At the PBE+U level, tetragonal Eu2Co4Si3Ge in P4mm, tetragonal shows a theoretical gap between filled and empty bands at the mesh's k-points, which can be wider than the band gap (0 if under 0.1 eV) of 0.00 eV.
According to r²SCAN, Fe3TeO6 in R-3 has a theoretical gap between filled and empty bands at the mesh's k-points, which can be wider than the band gap (0 if under 0.1 eV) of 0.00 eV.
According to PBE, tetragonal Nb2CoC2 in P4/mbm, tetragonal has a theoretical gap between filled and empty bands at the mesh's k-points, which can be wider than the band gap (0 if under 0.1 eV) of 0.00 eV.
According to r²SCAN, monoclinic SrDyMn4O7 in C2, monoclinic (remark: 4f levels left out) has a theoretical gap between filled and empty bands at the mesh's k-points, which can be wider than the band gap (0 if under 0.1 eV) of 0.00 eV.
According to PBE, Sm2Co18Si4C3 in C2/m (remark: 4f levels left out) has a theoretical gap between filled and empty bands at the mesh's k-points, which can be wider than the band gap (0 if under 0.1 eV) of 0.00 eV.
At the PBE level, tetragonal TmPt3Ni12 in P4/mmm, tetragonal (remark: 4f levels left out) shows a theoretical gap between filled and empty bands at the mesh's k-points, which can be wider than the band gap (0 if under 0.1 eV) of 0.00 eV.
According to PBE+U, orthorhombic Gd3NiSn2 in Pnma, orthorhombic has a theoretical gap between filled and empty bands at the mesh's k-points, which can be wider than the band gap (0 if under 0.1 eV) of 0.00 eV.
According to PBE+U, rhombohedral Ba3NiRhO6 in R-3c, rhombohedral has a theoretical gap between filled and empty bands at the mesh's k-points, which can be wider than the band gap (0 if under 0.1 eV) of 0.00 eV.
According to PBE+U, orthorhombic EuZnF4 in Cmcm, orthorhombic has a theoretical gap between filled and empty bands at the mesh's k-points, which can be wider than the band gap (0 if under 0.1 eV) of 1.47 eV.
At the PBE level, orthorhombic DyNiGa3 in Cmcm, orthorhombic (remark: 4f levels left out) shows a theoretical gap between filled and empty bands at the mesh's k-points, which can be wider than the band gap (0 if under 0.1 eV) of 0.00 eV.
At the r²SCAN level, monoclinic Mg3FeRh8O16 in Cm, monoclinic shows a theoretical gap between filled and empty bands at the mesh's k-points, which can be wider than the band gap (0 if under 0.1 eV) of 0.00 eV.
At the r²SCAN level, orthorhombic BaFeF4 in Cmc2_1, orthorhombic shows a theoretical gap between filled and empty bands at the mesh's k-points, which can be wider than the band gap (0 if under 0.1 eV) of 1.28 eV.
According to PBE, orthorhombic ZrFeAs in Pnma, orthorhombic has a theoretical gap between filled and empty bands at the mesh's k-points, which can be wider than the band gap (0 if under 0.1 eV) of 0.00 eV.
At the PBE level, orthorhombic PrCoAl4 in Pmma, orthorhombic (remark: 4f levels left out) shows a theoretical gap between filled and empty bands at the mesh's k-points, which can be wider than the band gap (0 if under 0.1 eV) of 0.00 eV.
At the PBE level, monoclinic TiMn2P12 in C2/c, monoclinic shows a theoretical gap between filled and empty bands at the mesh's k-points, which can be wider than the band gap (0 if under 0.1 eV) of 0.00 eV.
According to PBE+U, trigonal K9TiFe2F18 in P-3m1, trigonal has a theoretical gap between filled and empty bands at the mesh's k-points, which can be wider than the band gap (0 if under 0.1 eV) of 0.00 eV.
According to PBE, orthorhombic Nd2Mn3Al9 in Cmcm, orthorhombic (remark: 4f levels left out) has a theoretical gap between filled and empty bands at the mesh's k-points, which can be wider than the band gap (0 if under 0.1 eV) of 0.00 eV.
At the PBE level, monoclinic HfCr2P12 in C2/c, monoclinic shows a theoretical gap between filled and empty bands at the mesh's k-points, which can be wider than the band gap (0 if under 0.1 eV) of 0.00 eV.
At the PBE+U level, CdCrGeO5 in C2/c shows a theoretical gap between filled and empty bands at the mesh's k-points, which can be wider than the band gap (0 if under 0.1 eV) of 0.60 eV.
According to PBE+U, trigonal CaAgVF6 in P-31c, trigonal has a theoretical gap between filled and empty bands at the mesh's k-points, which can be wider than the band gap (0 if under 0.1 eV) of 2.33 eV.
According to PBE, tetragonal Ho2NiGa10 in I4/mmm, tetragonal (remark: 4f levels left out) has a theoretical gap between filled and empty bands at the mesh's k-points, which can be wider than the band gap (0 if under 0.1 eV) of 0.00 eV.
According to PBE, monoclinic TaCo2As12 in C2/c, monoclinic has a theoretical gap between filled and empty bands at the mesh's k-points, which can be wider than the band gap (0 if under 0.1 eV) of 0.00 eV.
At the PBE+U level, tetragonal Y2Ag2Mn3O10 in I4/mmm, tetragonal shows a theoretical gap between filled and empty bands at the mesh's k-points, which can be wider than the band gap (0 if under 0.1 eV) of 0.00 eV.
According to r²SCAN, triclinic K3Mn2F9 in P1, triclinic has a theoretical gap between filled and empty bands at the mesh's k-points, which can be wider than the band gap (0 if under 0.1 eV) of 1.27 eV.
At the r²SCAN level, orthorhombic CaMgV2O6 in Cmcm, orthorhombic shows a theoretical gap between filled and empty bands at the mesh's k-points, which can be wider than the band gap (0 if under 0.1 eV) of 0.00 eV.
According to r²SCAN, tetragonal Cs2Mn4O9 in I-42d, tetragonal has a theoretical gap between filled and empty bands at the mesh's k-points, which can be wider than the band gap (0 if under 0.1 eV) of 0.57 eV.
According to r²SCAN, orthorhombic Fe2MnO5 in Cmcm, orthorhombic has a theoretical gap between filled and empty bands at the mesh's k-points, which can be wider than the band gap (0 if under 0.1 eV) of 0.48 eV.
At the r²SCAN level, rhombohedral Sr3RhFeO6 in R-3c, rhombohedral shows a theoretical gap between filled and empty bands at the mesh's k-points, which can be wider than the band gap (0 if under 0.1 eV) of 1.14 eV.
At the r²SCAN level, tetragonal Cd2MnO4 in I4_1/acd, tetragonal shows a theoretical gap between filled and empty bands at the mesh's k-points, which can be wider than the band gap (0 if under 0.1 eV) of 0.76 eV.
According to PBE+U, tetragonal Lu4Mn3O10 in I4/mmm, tetragonal has a theoretical gap between filled and empty bands at the mesh's k-points, which can be wider than the band gap (0 if under 0.1 eV) of 0.00 eV.
At the r²SCAN level, orthorhombic NaFeAlF6 in Imma, orthorhombic shows a theoretical gap between filled and empty bands at the mesh's k-points, which can be wider than the band gap (0 if under 0.1 eV) of 1.39 eV.
At the PBE level, orthorhombic RuNiC in Fdd2, orthorhombic shows a theoretical gap between filled and empty bands at the mesh's k-points, which can be wider than the band gap (0 if under 0.1 eV) of 0.00 eV.